Relaxed structures from a DFT study of these cases:
- an Al vacancy with added 3 H near the interface of amorphous Al2O3 on amorphous InGaZnO4
- an Al vacancy near the interface of amorphous Al2O3 on amorphous InGaZnO4

They can include metastable forms and reference structures, such as a clean host or a free molecule. Learned potentials proposed many of the starting structures, and made any amorphous part.

A periodic cell (Al51Ga20H3In20O158Zn20), relaxed in r2SCAN:
272
Lattice="11 0 0 0 11 0 0 0 25.6374" pbc="T T T"
O 7.572 9.485 0.22
O 0.28 9.924 0.249
Ga 8.299 3.759 0.319
In 2.569 3.951 0.503
Zn 6.948 0.256 0.684
Zn 3.548 0.545 0.687
O 5.711 7.19 0.67
In 9.411 9.095 1.049
Ga 5.691 5.301 1.08
O 8.971 5.333 1.103
In 3.579 7.516 1.078
O 1.392 7.728 1.141
O 5.843 3.229 1.174
In 10.952 6.149 1.181
O 3.837 5.39 1.315
O 3.084 2.204 1.65
O 9.085 2.663 1.604
Zn 10.988 2.897 1.646
O 3.347 9.817 1.598
O 0.412 0.976 1.746
Zn 1.47 9.65 1.848
O 0.934 4.471 2.184
O 5.827 0.289 2.352
O 8.794 10.614 2.445
O 9.646 7.553 2.53
Ga 5.797 2.121 2.573
O 6.391 5.547 2.865
Zn 8.447 5.825 2.962
Ga 10.368 0.303 3.086
O 4.295 7.695 3.085
Ga 2.841 2.022 3.446
Zn 8.859 2.881 3.506
O 0.401 9.734 3.499
In 4.263 9.876 3.497
O 1.043 6.708 3.701
O 7.164 2.101 3.816
O 4.595 2.683 3.891
Zn 4.985 4.695 3.976
Ga 1.327 4.867 3.981
Ga 10.736 7.985 3.967
In 7.373 10.919 4.109
O 2.899 0.359 4.172
O 9.379 4.551 4.248
Zn 2.868 7.109 4.256
In 6.032 7.319 4.283
O 1.624 3.003 4.362
O 10.107 1.471 4.482
O 6.024 9.384 4.454
O 3.201 5.182 4.565
O 7.939 6.888 4.961
O 2.943 8.824 5.11
Zn 1.59 10.183 5.056
O 8.775 10.055 5.436
Ga 5.726 2.429 5.495
O 6.179 4.238 5.529
Zn 0.14 2.948 5.668
O 10.663 8.13 5.765
O 6.587 0.888 5.916
O 0.859 4.912 5.913
In 8.301 4.993 5.95
O 5.048 6.812 6.102
In 2.804 4.066 6.397
In 9.771 0.532 6.46
O 4.155 2.351 6.58
In 8.676 8.232 6.559
Zn 0.294 6.546 6.748
O 0.811 10.738 6.748
In 3.864 8.287 6.913
O 9.752 2.617 7.032
Zn 2.758 0.927 7.084
O 1.52 2.527 7.177
Zn 5.671 5.379 7.342
O 4.119 10.394 7.281
O 9.405 6.305 7.359
O 1.732 7.688 7.617
In 6.348 10.816 7.633
O 7.036 8.798 7.723
O 7.469 4.428 7.776
Ga 0.804 9.296 7.939
O 8.444 0.404 8.111
O 4.011 4.516 8.06
In 8.102 2.553 8.488
Ga 4.421 2.699 8.543
O 6.094 1.899 8.615
O 10.121 9.035 8.684
In 0.257 3.041 8.784
Zn 8.553 5.551 9.018
O 4.196 8.302 8.995
O 3.338 1.169 9.092
O 5.98 6.081 9.223
Ga 3.884 10.195 9.209
O 1.965 9.765 9.369
O 10.974 1.14 9.586
O 9.459 3.828 9.64
Zn 2.274 7.586 9.579
In 6.338 8.133 9.577
O 5.714 10.407 9.704
In 9.388 10.899 9.943
O 1.671 3.908 10.03
Zn 1.69 0.537 10.11
Ga 4.694 5.269 10.244
O 8.374 7.061 10.257
Ga 10.025 7.924 10.28
O 4.558 3.399 10.376
O 0.514 6.9 10.38
Zn 6.123 1.233 10.507
O 8.088 1.5 10.535
O 3.231 6.387 10.741
Ga 2.916 3.043 11.175
O 9.9 9.453 11.353
In 9.146 2.886 11.645
In 1.211 5.319 11.6
O 2.264 1.422 11.695
O 6.017 8.363 11.666
O 3.519 9.358 11.766
Zn 7.377 6.273 11.916
Ga 4.359 7.474 11.903
O 5.421 5.811 11.968
O 5.282 1.032 12.188
O 10.996 3.413 12.323
Zn 5.301 10.111 12.32
O 8.144 4.55 12.409
O 2.791 4.222 12.573
O 10.189 0.839 12.707
Ga 0.91 1.539 12.893
Ga 10.613 9.925 13.046
O 8.136 7.514 13.323
O 0.71 8.338 13.306
Ga 2.46 9.087 13.253
Zn 4.361 4.879 13.431
O 0.367 5.613 13.525
O 3.455 7.383 13.48
Ga 5.889 1.895 13.64
O 7.772 2.086 13.636
O 1.35 10.737 13.749
O 5.821 3.695 13.925
H 8.909 7.238 13.862
Al 7.668 3.925 13.99
Al 10.996 3.988 14.117
O 6.266 10.123 14.146
O 0.9 2.471 14.408
Ga 7.094 8.53 14.417
Al 0.532 7.026 14.525
O 9.472 10.008 14.487
In 9.268 1.13 14.827
O 9.354 3.677 14.843
O 7.287 5.365 15.066
O 3.055 9.27 15.073
H 8.029 5.966 15.208
O 4.083 5.68 15.345
Al 3.614 7.513 15.308
O 5.254 1.423 15.359
O 10.063 7.288 15.411
O 5.717 7.57 15.395
Al 1.815 10.44 15.541
O 1.911 6.753 15.569
Al 6.139 10.934 15.745
O 3.019 3.398 15.836
Al 9.747 8.938 15.888
O 0.597 4.277 16.021
Al 2.395 5.064 16.041
Al 5.728 5.759 15.966
Al 1.384 2.51 16.117
O 7.975 8.663 16.128
O 7.76 0.465 16.223
O 2.184 0.953 16.276
O 0.376 9.668 16.332
Al 4.561 2.763 16.399
O 10.503 1.87 16.539
Al 9.796 3.566 16.683
O 5.678 4.117 16.821
H 9.287 6 16.791
O 5.488 9.749 16.874
Al 6.532 8.215 17.027
O 8.995 5.168 17.212
O 8.063 2.913 17.281
O 3.853 7.656 17.279
O 6.634 6.369 17.472
Al 7.247 4.445 17.611
O 2.667 10.152 17.738
Al 7.87 1.239 17.804
O 2.443 5.231 17.815
O 4.258 1.904 17.905
Al 4.117 9.294 17.857
O 1.53 2.579 18.05
Al 2.601 1.015 18.132
Al 0.904 9.586 18.054
Al 2.67 6.872 18.359
O 10.326 3.529 18.521
Al 10.861 1.793 18.643
O 1.319 7.952 18.55
O 10.156 9.106 18.631
O 6.47 0.567 18.658
Al 1.146 4.299 18.679
O 0.821 0.21 18.83
O 9.281 0.857 18.789
O 6.81 8.507 18.767
O 0.126 5.748 18.98
Al 7.224 6.783 19.212
Al 9.465 5.033 19.287
Al 10.676 7.457 19.324
O 7.489 4.746 19.356
O 8.953 6.818 19.399
Al 5.082 1.521 19.466
O 4.549 9.328 19.634
Al 9.45 10.338 19.681
Al 6.37 9.99 19.8
O 3.307 0.885 19.888
O 3.445 6.733 19.945
O 0.449 1.931 20.45
O 1.911 4.226 20.352
O 5.94 6.387 20.379
O 5.966 2.804 20.459
O 7.966 10.226 20.546
Al 0.961 0.208 20.72
Al 6.148 4.619 20.801
Al 4.837 7.767 20.752
O 5.534 0.355 20.881
O 2.052 9.761 20.865
O 9.778 4.678 20.998
Al 3.743 10.474 20.951
Al 2.952 5.476 21.077
O 0.097 7.489 21.051
O 10.422 10.403 21.108
Al 1.312 2.993 21.492
O 6.193 8.78 21.475
O 4.381 4.582 21.656
Al 6.581 1.651 21.821
Al 0.061 5.781 21.848
Al 1.655 8.182 21.795
O 3.607 8.239 22.016
O 1.831 6.285 22.17
Al 7.579 9.62 22.156
O 8.248 2.337 22.262
O 7.181 4.856 22.316
Al 8.851 4.179 22.42
O 0.996 0.489 22.542
O 2.709 2.447 22.505
O 0.485 3.99 22.66
O 3.859 10.921 22.771
Al 4.143 3.374 22.93
Al 10.603 10.257 22.886
O 6.968 0.104 23.021
O 9.054 9.084 23.005
O 5.608 2.401 23.136
O 9.791 5.937 23.124
Al 2.469 0.853 23.316
O 0.767 8.878 23.294
O 5.02 6.439 23.629
Al 4.142 7.909 23.643
Al 6.576 5.764 23.721
Al 9.279 7.468 23.775
Al 5.337 10.826 23.758
Al 8.695 1.718 23.881
O 9.994 0.536 24.203
O 9.317 3.537 24.207
O 7.578 7.169 24.2
Al 0.103 3.949 24.342
O 5.354 9.122 24.265
O 4.059 3.482 24.696
O 2.826 8.052 24.773
O 2.147 0.54 24.977
Al 5.71 2.644 25.028
Al 1.044 8.406 25.026
O 6.701 4.612 25.105
O 5.192 0.813 25.24
O 7.498 1.955 25.189
O 0.994 5.164 25.229
O 10.268 7.674 25.239
Al 6.557 8.223 25.21
O 0.589 2.588 25.352
Al 0.443 0.755 25.513

A periodic cell (Al51Ga20H3In20O158Zn20), relaxed in r2SCAN:
272
Lattice="11 0 0 0 11 0 0 0 25.6374" pbc="T T T"
O 7.584 9.487 0.212
O 0.282 9.912 0.235
Ga 8.302 3.753 0.326
In 2.572 3.942 0.508
Zn 6.952 0.254 0.688
Zn 3.552 0.535 0.677
O 5.711 7.188 0.664
Ga 5.691 5.298 1.087
O 8.97 5.327 1.107
In 3.576 7.512 1.08
O 1.39 7.719 1.133
In 9.415 9.087 1.055
O 5.842 3.219 1.178
In 10.954 6.139 1.187
O 3.837 5.386 1.309
O 3.075 2.19 1.643
O 9.084 2.655 1.61
Zn 10.988 2.876 1.649
O 3.345 9.804 1.587
O 0.403 0.953 1.742
Zn 1.468 9.644 1.845
O 0.933 4.453 2.181
O 5.819 0.276 2.343
O 9.64 7.54 2.53
O 8.793 10.595 2.459
Ga 5.799 2.106 2.578
O 6.385 5.539 2.871
Zn 8.441 5.811 2.971
Ga 10.366 0.289 3.098
O 4.291 7.686 3.087
Ga 2.836 2.008 3.442
Zn 8.855 2.863 3.516
O 0.398 9.716 3.497
In 4.266 9.865 3.488
O 1.039 6.695 3.685
O 7.165 2.071 3.819
O 4.589 2.663 3.89
Zn 4.981 4.677 3.986
Ga 1.322 4.853 3.978
Ga 10.732 7.968 3.968
O 2.888 0.337 4.148
In 7.375 10.907 4.132
O 9.358 4.538 4.259
Zn 2.862 7.095 4.257
In 6.021 7.305 4.299
O 1.619 2.987 4.363
O 10.101 1.451 4.495
O 6.024 9.371 4.451
O 3.192 5.168 4.56
O 7.927 6.871 4.979
O 2.938 8.809 5.112
Zn 1.589 10.17 5.053
Ga 5.694 2.406 5.515
O 6.163 4.21 5.533
O 8.767 10.053 5.475
Zn 0.111 2.934 5.665
O 10.644 8.103 5.764
O 6.567 0.872 5.934
O 0.838 4.899 5.9
In 8.278 4.971 5.965
O 5.037 6.796 6.118
In 2.777 4.035 6.386
In 9.761 0.526 6.509
O 4.118 2.318 6.58
In 8.66 8.219 6.575
O 0.813 10.724 6.745
Zn 0.276 6.526 6.752
In 3.85 8.274 6.921
O 9.703 2.617 7.026
Zn 2.726 0.911 7.097
O 1.477 2.512 7.177
O 4.106 10.377 7.297
Zn 5.63 5.361 7.374
O 9.389 6.29 7.388
O 1.714 7.673 7.627
O 7.016 8.777 7.746
In 6.329 10.8 7.656
O 7.424 4.417 7.785
Ga 0.803 9.29 7.943
O 3.971 4.489 8.041
O 8.411 0.395 8.152
In 8.061 2.54 8.507
O 6.047 1.891 8.634
Ga 4.373 2.697 8.565
O 10.101 9.049 8.656
In 0.225 3.043 8.79
Zn 8.505 5.508 9.036
O 4.173 8.29 9.006
O 3.304 1.153 9.096
Ga 3.862 10.187 9.225
O 5.928 6.048 9.266
O 1.947 9.753 9.386
O 10.933 1.1 9.51
O 9.423 3.803 9.639
Zn 2.27 7.571 9.59
In 6.295 8.103 9.594
O 5.69 10.385 9.737
O 1.635 3.937 10.012
In 9.338 10.938 10.021
Zn 1.644 0.536 10.095
O 8.329 7.03 10.246
Ga 9.967 7.892 10.157
Ga 4.683 5.254 10.344
O 4.49 3.39 10.407
O 0.49 6.95 10.408
Zn 6.075 1.237 10.523
O 8.037 1.526 10.57
O 3.214 6.391 10.779
Ga 2.816 3.06 11.196
O 9.7 9.359 11.33
In 1.151 5.354 11.626
O 2.158 1.435 11.676
In 9.163 2.894 11.685
O 6.036 8.31 11.715
O 3.537 9.335 11.795
Zn 7.409 6.371 11.989
Ga 4.315 7.467 11.97
O 5.401 5.825 12.053
O 5.251 0.993 12.209
O 10.923 3.696 12.284
Zn 5.335 10.077 12.334
O 8.068 4.571 12.402
O 2.754 4.253 12.578
O 10.112 1.052 12.7
Ga 0.923 1.287 13.005
Ga 9.918 9.037 13.122
Ga 2.425 9.171 13.272
O 8.468 7.684 13.428
O 0.643 8.337 13.38
Zn 4.33 4.834 13.455
O 3.325 7.393 13.514
Ga 5.869 1.869 13.642
O 7.732 2.093 13.667
O 0.452 5.671 13.672
O 1.594 10.78 13.847
O 5.773 3.66 13.969
Al 7.635 3.913 13.977
Al 0.007 4.01 14.076
O 6.366 10.138 14.148
O 0.918 2.495 14.348
Ga 7.219 8.562 14.446
Al 0.705 7.066 14.614
O 9.542 10.004 14.624
In 9.318 1.143 14.742
H 7.868 6.144 14.672
O 9.365 3.69 14.836
O 7.285 5.426 14.954
H 9.478 7.213 15.024
O 3.162 9.274 15.113
Al 3.671 7.543 15.326
O 5.283 1.396 15.381
O 4.118 5.719 15.352
O 5.794 7.592 15.366
O 10.229 7.402 15.622
Al 1.972 10.485 15.582
O 1.978 6.809 15.741
Al 6.21 10.939 15.745
O 3.061 3.423 15.813
Al 5.782 5.779 15.931
Al 1.405 2.531 16.077
O 0.638 4.278 16.057
Al 2.447 5.073 16.074
O 7.843 0.443 16.221
O 8.059 8.615 16.202
Al 9.808 9.13 16.228
O 2.27 1.018 16.3
O 0.524 9.721 16.347
Al 4.609 2.779 16.363
O 10.549 1.872 16.522
Al 9.819 3.558 16.663
O 5.743 4.131 16.759
H 9.187 6.01 16.853
O 5.563 9.754 16.871
Al 6.565 8.204 17.036
O 8.978 5.143 17.218
O 8.082 2.906 17.29
O 3.94 7.678 17.313
O 6.653 6.368 17.467
Al 7.259 4.433 17.629
O 2.765 10.209 17.741
Al 7.907 1.237 17.792
O 2.51 5.231 17.847
O 4.324 1.981 17.91
Al 4.198 9.32 17.866
Al 1.041 9.627 18.044
Al 2.68 1.091 18.128
O 1.562 2.595 18.059
Al 2.716 6.892 18.349
O 10.116 9.117 18.395
O 10.342 3.526 18.514
O 6.506 0.571 18.65
Al 10.899 1.798 18.623
Al 1.165 4.311 18.65
O 1.354 7.987 18.552
O 0.849 0.205 18.832
O 9.321 0.849 18.766
O 6.82 8.502 18.778
O 0.13 5.762 18.878
Al 7.236 6.778 19.214
Al 9.485 5.036 19.26
Al 10.703 7.451 19.257
O 7.502 4.765 19.365
O 8.976 6.838 19.359
Al 5.138 1.548 19.46
O 4.582 9.352 19.645
Al 9.48 10.314 19.616
Al 6.401 9.995 19.804
O 3.364 0.924 19.873
O 3.453 6.756 19.954
O 0.461 1.922 20.444
O 1.881 4.261 20.353
O 5.953 6.398 20.389
O 6.004 2.823 20.461
O 8.013 10.207 20.521
Al 0.978 0.202 20.706
Al 6.16 4.632 20.817
Al 4.854 7.782 20.762
O 2.1 9.78 20.846
O 5.579 0.374 20.876
Al 3.78 10.512 20.938
O 9.803 4.704 20.971
O 0.137 7.49 20.983
O 10.469 10.323 21.041
Al 2.957 5.488 21.073
Al 1.302 3.007 21.482
O 6.214 8.798 21.476
O 4.379 4.577 21.647
Al 6.606 1.672 21.827
Al 0.076 5.799 21.832
Al 1.686 8.189 21.774
O 3.622 8.239 22.022
Al 7.604 9.633 22.145
O 1.835 6.294 22.174
O 8.274 2.349 22.258
O 7.202 4.863 22.319
Al 8.884 4.201 22.413
O 0.993 0.467 22.522
O 2.696 2.45 22.496
O 0.462 3.986 22.657
O 3.877 10.942 22.755
Al 4.14 3.37 22.927
Al 10.614 10.236 22.855
O 6.99 0.113 23.015
O 9.071 9.083 22.988
O 5.617 2.413 23.131
O 9.793 5.957 23.091
Al 2.466 0.848 23.302
O 0.776 8.861 23.271
O 5.031 6.434 23.617
Al 4.15 7.903 23.649
Al 6.587 5.761 23.729
Al 5.353 10.828 23.75
Al 9.281 7.471 23.774
Al 8.71 1.725 23.879
O 10.003 0.53 24.179
O 9.322 3.549 24.212
O 7.584 7.171 24.202
Al 0.11 3.934 24.348
O 5.361 9.124 24.26
O 4.056 3.474 24.692
O 2.829 8.046 24.769
O 2.149 0.529 24.962
Al 5.714 2.646 25.029
Al 1.046 8.394 25.015
O 6.699 4.607 25.11
O 5.199 0.813 25.231
O 7.507 1.956 25.185
O 0.996 5.153 25.229
O 10.271 7.666 25.233
Al 6.562 8.226 25.212
O 0.588 2.571 25.351
Al 0.444 0.739 25.505

A periodic cell (Al51Ga20H3In20O158Zn20, charge +3, net moment 1 μB), relaxed in r2SCAN:
272
Lattice="11 0 0 0 11 0 0 0 25.6374" pbc="T T T"
Ga 8.28 3.764 0.067
O 7.609 9.449 0.196
O 0.326 10.006 0.256
In 2.592 3.998 0.451
O 5.76 7.19 0.607
Zn 3.48 0.608 0.712
Zn 6.753 0.01 0.839
In 3.651 7.567 1.05
Ga 5.712 5.314 1.082
O 9.042 5.275 1.121
O 1.484 7.809 1.149
In 9.458 9.168 1.06
O 5.837 3.226 1.171
In 0.073 6.235 1.238
O 3.865 5.426 1.306
Zn 0.036 3.036 1.508
O 9.08 3.082 1.617
O 3.371 9.89 1.627
O 0.234 1.117 1.655
O 3.025 2.265 1.66
Zn 1.496 9.703 1.848
O 0.942 4.546 2.225
O 8.752 10.671 2.442
O 5.778 0.321 2.471
O 9.661 7.576 2.536
Ga 5.843 2.17 2.599
O 6.426 5.593 2.857
Zn 8.457 5.894 2.992
Ga 10.344 0.37 3.057
O 4.33 7.759 3.078
Ga 2.867 2.096 3.467
O 0.384 9.809 3.476
In 4.252 9.935 3.55
Zn 8.9 2.958 3.571
O 1.049 6.779 3.706
O 7.232 2.124 3.796
O 4.632 2.742 3.903
Zn 4.997 4.763 3.966
Ga 1.349 4.934 4.009
Ga 10.732 8.048 3.985
O 2.897 0.44 4.225
Zn 2.881 7.182 4.231
In 7.365 10.958 4.162
O 9.4 4.642 4.266
In 6.04 7.383 4.303
O 1.672 3.081 4.402
O 10.125 1.539 4.461
O 6.005 9.442 4.544
O 3.227 5.262 4.591
O 7.946 6.963 4.985
Zn 1.572 10.237 5.047
O 2.939 8.883 5.128
O 8.789 10.099 5.447
Ga 5.742 2.502 5.519
O 6.201 4.306 5.525
Zn 0.181 2.996 5.675
O 10.675 8.202 5.788
O 0.881 4.971 5.942
O 6.63 0.984 5.958
In 8.305 5.063 5.958
O 5.077 6.875 6.137
In 9.78 0.593 6.437
In 2.83 4.14 6.421
O 4.182 2.428 6.611
In 8.673 8.297 6.59
Zn 0.298 6.599 6.747
O 0.811 10.797 6.753
In 3.874 8.332 6.932
Zn 2.792 0.973 7.046
O 9.784 2.662 7.033
O 1.558 2.57 7.179
Zn 5.7 5.437 7.34
O 4.177 10.436 7.303
O 9.405 6.369 7.369
O 1.748 7.731 7.62
In 6.359 10.879 7.668
O 7.472 4.461 7.786
O 7.07 8.889 7.816
Ga 0.796 9.329 7.906
O 8.466 0.457 8.106
O 4.048 4.576 8.121
In 8.114 2.587 8.477
Ga 4.431 2.72 8.564
O 6.104 1.904 8.654
O 10.125 9.066 8.7
In 0.284 3.072 8.761
Zn 8.565 5.594 8.998
O 4.208 8.353 9.049
O 3.335 1.196 9.086
O 5.988 6.15 9.237
Ga 3.88 10.25 9.209
O 1.957 9.809 9.345
O 9.491 3.882 9.62
Zn 2.236 7.656 9.583
In 6.337 8.182 9.64
O 10.925 1.24 9.71
O 5.678 10.435 9.873
In 9.385 10.899 9.919
O 1.731 3.873 10.025
Zn 1.662 0.585 10.066
Ga 4.633 5.285 10.131
O 8.341 7.086 10.273
Ga 10.011 7.934 10.286
O 4.576 3.417 10.39
O 0.497 6.909 10.382
Zn 6.139 1.343 10.577
O 8.098 1.515 10.553
O 3.181 6.392 10.709
Ga 2.955 3 11.216
O 9.87 9.458 11.364
In 9.284 2.864 11.548
In 1.237 5.293 11.533
O 2.309 1.356 11.697
Zn 7.402 6.064 11.806
O 3.426 9.315 11.774
O 5.408 5.857 11.895
Ga 4.267 7.473 11.866
O 5.934 8.452 11.902
O 5.168 1.249 12.223
Zn 5.077 10.325 12.217
O 0.116 3.311 12.281
O 8.203 4.433 12.419
O 2.807 4.22 12.59
O 10.194 0.81 12.768
Ga 0.958 1.449 12.899
Ga 10.586 9.898 13.045
O 8.051 7.38 13.243
O 0.666 8.294 13.335
Ga 2.423 9.054 13.292
Zn 4.356 4.97 13.393
O 0.297 5.538 13.443
O 3.449 7.324 13.496
Ga 5.785 2.058 13.711
Ga 6.568 8.348 13.735
O 7.637 2.006 13.751
O 1.359 10.668 13.792
Al 7.791 3.811 14.012
Al 0.109 3.876 14.048
O 5.907 3.909 14.038
H 8.502 6.959 13.985
O 6.138 10.091 14.055
O 1.037 2.398 14.399
Al 0.549 6.919 14.423
O 9.537 9.967 14.551
O 9.468 3.408 14.703
In 9.235 1.081 14.791
O 3.062 9.203 15.095
Al 3.534 7.431 15.338
O 5.919 7.419 15.263
O 5.189 1.422 15.383
O 7.633 5.084 15.388
O 4.079 5.652 15.399
O 1.859 6.673 15.528
O 10.094 7.229 15.451
Al 1.843 10.381 15.598
Al 6.022 10.87 15.633
O 2.996 3.361 15.914
O 0.557 4.245 15.922
Al 5.779 5.596 15.91
H 9.64 6.505 15.942
Al 9.869 8.941 15.931
Al 1.385 2.447 16.133
Al 2.349 5.007 16.061
O 7.687 0.284 16.218
O 2.189 0.891 16.342
O 0.452 9.56 16.407
H 7.973 9.844 16.437
Al 4.491 2.684 16.505
Al 9.784 3.508 16.547
O 8.638 5.115 16.505
O 8.18 8.836 16.469
O 10.523 1.821 16.556
O 5.507 9.623 16.775
O 5.631 4.013 16.876
Al 6.585 8.112 16.934
O 8.052 2.766 17.185
O 3.827 7.601 17.241
O 6.584 6.306 17.421
Al 7.226 4.264 17.586
Al 7.804 1.133 17.798
O 2.285 5.228 17.825
Al 4.168 9.224 17.845
O 2.683 10.051 17.795
O 4.19 1.807 17.987
O 1.474 2.564 18.056
Al 2.551 0.923 18.2
Al 0.945 9.492 18.163
O 10.24 3.686 18.37
Al 2.718 6.814 18.388
Al 10.82 1.781 18.559
O 1.272 7.776 18.563
O 6.415 0.469 18.666
O 6.81 8.409 18.728
O 10.211 9.061 18.733
O 0.817 0.198 18.808
O 9.255 0.821 18.752
Al 1.207 4.219 18.834
O 9.044 6.618 19.092
Al 7.257 6.682 19.099
O 7.548 4.626 19.285
Al 10.674 7.385 19.402
Al 5.01 1.389 19.528
Al 9.448 4.891 19.508
O 4.584 9.254 19.612
O 0.232 5.551 19.668
Al 9.466 10.328 19.7
Al 6.385 9.883 19.81
O 3.588 6.636 19.905
O 3.261 0.738 19.979
O 2.201 4.035 20.325
O 0.424 1.997 20.387
O 5.923 2.736 20.442
O 6.057 6.3 20.359
O 7.977 10.173 20.54
Al 0.968 0.242 20.696
Al 4.929 7.681 20.732
Al 6.108 4.551 20.812
O 1.933 9.674 20.798
O 5.558 0.256 20.937
Al 3.672 10.231 21.03
Al 3.024 5.419 21.061
O 10.919 7.571 21.132
O 10.401 10.506 21.125
O 9.533 4.639 21.215
O 6.273 8.688 21.445
Al 1.404 2.936 21.489
O 4.44 4.556 21.714
Al 0.092 5.745 21.727
Al 6.515 1.583 21.755
Al 1.534 8.173 21.783
O 3.688 8.379 21.919
O 1.876 6.367 21.983
Al 7.641 9.515 22.147
O 8.18 2.126 22.26
O 7.076 4.687 22.354
O 1.032 0.515 22.503
O 2.773 2.4 22.508
Al 8.643 3.849 22.451
O 0.632 4.065 22.541
O 3.841 10.853 22.824
Al 4.189 3.308 22.941
Al 10.631 10.264 22.873
O 9.116 9.05 23.003
O 7.083 0.01 23.123
O 5.572 2.192 23.153
Al 2.486 0.848 23.325
O 10.285 6.034 23.311
O 0.795 8.915 23.313
O 5.079 6.546 23.5
Al 4.176 8.005 23.578
Al 6.579 5.765 23.68
Al 8.385 1.204 23.805
Al 9.439 7.455 23.795
Al 5.346 10.857 23.772
O 9.275 3.783 24.114
O 7.69 7.109 24.133
O 9.953 0.469 24.165
Al 0.046 4.301 24.185
O 5.435 9.142 24.226
O 4.12 3.464 24.694
O 2.883 8.123 24.741
O 2.111 0.671 24.987
Al 1.099 8.472 25.045
Al 5.705 2.578 25.081
O 6.681 4.661 25.103
Al 6.631 8.18 25.124
O 7.519 1.982 25.152
O 0.463 2.748 25.216
O 5.212 0.762 25.319
O 1.094 5.262 25.261
O 10.303 7.733 25.335
Al 0.38 0.888 25.444
